Simulation summary

[r2SCAN meta-GGA] cubic CaF2, Al-for-Ca substitution: minimum Al–F interatomic distance in charge state +1 = 1.75 Å, off-center distance of the Al dopant, charge state +1 = 0.07 Å